Simulation summary

Q: What does r2SCAN with half a core hole give for the mean spectrum of 8 random O atoms in glassy InGaZnO4 (quenched sample no. 3, free of defects, convolved with a 1 eV broadening function, energies calibrated on the observed peak of ZnO) (remark: such values missed their lab check; a learned potential made the glass)?
A: The oxygen K-edge XAS onset (0.25 Mb cross-section threshold) is 531.99 eV, the O K-edge absorption centroid position in the 528–548 eV window is 538.87 eV, the location of the 1st of 2 maxima in the O K-edge absorption cross-section is 534.8 eV and the O K-edge NEXAFS peak energy (2nd peak out of 2) is 538.0 eV.